DFT results

## SnHPO3 (space group No. 9), at a temperature of 300 K
r²SCAN+rVV10 results
lattice thermal conductivity (a): 2.2 W/(m K)
lattice thermal conductivity (b): 1.2 W/(m K)
lattice thermal conductivity (c): 2.6 W/(m K)

## AgAlSiTe4 (space group No. 82), at a temperature of 300 K
r²SCAN+rVV10 results
lattice thermal conductivity: 2.5 W/(m K)
isotopically pure lattice thermal conductivity: 2.6 W/(m K)
lattice thermal conductivity in 100 nm grains: 1.4 W/(m K)
lattice thermal diffusivity: 2.0 mm²/s
isochoric heat capacity: 1.28 MJ/(m³ K)
heat capacity weighted anharmonic linewidth percent of frequency: 1.3